First-principles data

aqueous conversion of [Cu(C6H4NO2)(H2O)] (distorted T-shaped, singlet, ligand bound by 1 carboxyl O and 1 ring N) to [Cu(C6H4NO2)(H2O)3] (tetrahedral, singlet, ligand bound by 1 ring N), balanced by liquid water; ligand, in any protonation state: picolinate
functional: r²SCAN-D4/SMD//B3LYP-D4 with no outer waters
remark: not checked against measurements; a structure keeps a stray imaginary mode
Gibbs energy change under standard-state conditions at 25 °C: 26.7 kJ/mol

aqueous conversion of [Co(C2H3O2)(H2O)5]⁺ (octahedral, quartet, ligand bound by 1 carboxyl O) to [Co(C2H3O2)(H2O)4]⁺ (octahedral, quartet, ligand bound by 2 carboxyl O), balanced by liquid water; ligand, in any protonation state: acetate
functional: LC-ωPBE-D3(BJ)/SMD//B3LYP-D4 with no outer waters
remark: not checked against measurements
Gibbs energy change under standard-state conditions at 25 °C: -2.8 kJ/mol

the aqueous conversion of [Cu(C7H6N2)(H2O)2]⁺ (distorted T-shaped, singlet, ligand bound by 1 ring N, protonated at ring N) to [Cu(C7H6N2)(H2O)3]⁺ (tetrahedral, singlet, ligand bound by 1 ring N, protonated at ring N), balanced by liquid water; ligand, in any protonation state: benzimidazole
functional: r²SCAN-D4/SMD//B3LYP-D4 with no outer waters
remark: not checked against measurements
Gibbs energy change under standard-state conditions at 25 °C: 11.8 kJ/mol

aqueous conversion of [TiO(HPO4)(H2O)4] (distorted octahedral, singlet, ligand bound by 1 phosphoryl O, protonated at phosphoryl O) to [Ti(HPO4)(OH)2(H2O)2] (octahedral, singlet, ligand bound by 2 phosphoryl O, protonated at phosphoryl O), balanced by liquid water; ligand, in any protonation state: phosphate
functional: PBE0-D3(BJ)/SMD//B3LYP-D4 with no outer waters
remark: not checked against measurements
Gibbs energy change under standard-state conditions at 25 °C: -11.1 kJ/mol

aqueous-phase transformation of the distorted octahedral complex [RuOF$_3$(OH)(H$_2$O)] into the trigonal bipyramidal complex [RuOF$_3$(OH)] (both singlets), H₂O(l) used to balance the equation
functional: ωB97M-V/SMD//B3LYP-D4 with no outer waters
remark: not checked against measurements
Gibbs energy change under standard-state conditions at 25 °C: -4.3 kJ/mol

the aqueous conversion of [Sn(NO3)(OH)3(H2O)2] (octahedral, singlet, ligand bound by 1 O) to [Sn(NO3)(OH)3(H2O)] (trigonal bipyramidal, singlet, ligand bound by 1 O), balanced by liquid water; ligand, in any protonation state: nitrate
functional: PBE0-D3(BJ)/SMD//B3LYP-D4 with no outer waters
remark: not checked against measurements
Gibbs energy change under standard-state conditions at 25 °C: 6.1 kJ/mol

aqueous conversion of [Sn(C6H4O2)(H2O)2] (distorted seesaw, singlet, ligand bound by 2 phenolic O) to [Sn(C6H4O2)(H2O)] (trigonal pyramidal, singlet, ligand bound by 2 phenolic O), balanced by liquid water; ligand, in any protonation state: catecholate
functional: PBE0-D3(BJ)/SMD//B3LYP-D4 with no outer waters
remark: not checked against measurements
Gibbs energy change under standard-state conditions at 25 °C: -6.8 kJ/mol

aqueous conversion of [Cu(CH3S)(H2O)4]⁺ (square pyramidal, doublet, ligand bound by 1 thiol S) to [Cu(CH3S)(H2O)5]⁺ (octahedral, doublet, ligand bound by 1 thiol S), balanced by liquid water; ligand, in any protonation state: methanethiolate
functional: LC-ωPBE-D3(BJ)/SMD//B3LYP-D4 with no outer waters
remark: not checked against measurements
Gibbs energy change under standard-state conditions at 25 °C: 10.8 kJ/mol

aqueous conversion of [Zn(C6H5O7)(OH)(H2O)]²⁻ (distorted trigonal bipyramidal, singlet, ligand bound by 1 alcohol OH and 2 carboxyl O, protonated at coordinated alcohol O) to [Zn(C6H5O7)(OH)(H2O)2]²⁻ (square pyramidal, singlet, ligand bound by 1 alcohol OH and 1 carboxyl O, protonated at coordinated alcohol O), balanced by liquid water; ligand, in any protonation state: citrate
functional: PBE0-D3(BJ)/SMD//B3LYP-D4 with no outer waters
remark: not checked against measurements
Gibbs energy change under standard-state conditions at 25 °C: 27.0 kJ/mol

aqueous conversion of [Ge(HO2)2(OH)2(H2O)] (trigonal bipyramidal, singlet, ligand bound by 2 O, protonated at O ×2) to [Ge(HO2)2(OH)2] (tetrahedral, singlet, ligand bound by 2 O, protonated at O ×2), balanced by liquid water; ligand, in any protonation state: peroxide
functional: PBE0-D3(BJ)/SMD//B3LYP-D4 with no outer waters
remark: not checked against measurements
Gibbs energy change under standard-state conditions at 25 °C: -10.7 kJ/mol

the aqueous conversion of [Co(C6H6O7)(H2O)3] (octahedral, quartet, ligand bound by 1 alcohol OH and 2 carboxyl O, protonated at carboxyl O and coordinated alcohol O) to [Co(C6H6O7)(H2O)5] (octahedral, quartet, ligand bound by 1 carboxyl O, protonated at alcohol O and carboxyl O), balanced by liquid water; ligand, in any protonation state: citrate
functional: PBE0-D3(BJ)/SMD//B3LYP-D4 with no outer waters
remark: not checked against measurements
Gibbs energy change under standard-state conditions at 25 °C: 14.2 kJ/mol

aqueous conversion of [Pb(C2H4NO2)(H2O)3]⁺ (roughly square pyramidal, singlet, ligand bound by 1 amine N and 1 carboxyl O) to [Pb(C2H4NO2)(H2O)2]⁺ (seesaw, singlet, ligand bound by 1 amine N and 1 carboxyl O), balanced by liquid water; ligand, in any protonation state: glycinate
functional: PBE0-D3(BJ)/SMD//B3LYP-D4 with no outer waters
remark: not checked against measurements
Gibbs energy change under standard-state conditions at 25 °C: -8.0 kJ/mol

the aqueous conversion of [Mg(C6H5O7)(H2O)3]⁻ (octahedral, singlet, ligand bound by 1 alcohol OH and 2 carboxyl O, protonated at coordinated alcohol O) to [Mg(C6H5O7)(H2O)2]⁻ (square pyramidal, singlet, ligand bound by 1 alcohol OH and 2 carboxyl O, protonated at coordinated alcohol O), balanced by liquid water; ligand, in any protonation state: citrate
functional: PBE0-D3(BJ)/SMD//B3LYP-D4 with no outer waters
remark: not checked against measurements
Gibbs energy change under standard-state conditions at 25 °C: 13.6 kJ/mol

aqueous conversion of [In(H2O)6]³⁺ (octahedral, singlet) to [In(H2O)7]³⁺ (capped trigonal prismatic, singlet), H₂O(l) used to balance the equation
functional: PBE0-D3(BJ)/SMD//B3LYP-D4 with no outer waters
remark: not checked against measurements
Gibbs energy change under standard-state conditions at 25 °C: 21.7 kJ/mol

the aqueous conversion of [Ru(OH)3(H2O)3]⁺ (octahedral, triplet) to [Ru(OH)3(H2O)3]⁺ (octahedral, singlet)
functional: LC-ωPBE-D3(BJ)/SMD//B3LYP-D4 with no outer waters
remark: not checked against measurements
Gibbs energy change under standard-state conditions at 25 °C: 20.7 kJ/mol

aqueous conversion of [Ta(C4H3O6)(OH)3]⁻ (distorted octahedral, singlet, ligand bound by 1 alcohol O and 2 carboxyl O, protonated at alcohol O) to [Ta(C4H4O6)(OH)4]⁻ (octahedral, singlet, ligand bound by 1 alcohol O and 1 carboxyl O, protonated at alcohol O and carboxyl O), balanced by liquid water; ligand, in any protonation state: L-tartrate
functional: ωB97M-V/SMD//B3LYP-D4 with no outer waters
remark: not checked against measurements
Gibbs energy change under standard-state conditions at 25 °C: 19.4 kJ/mol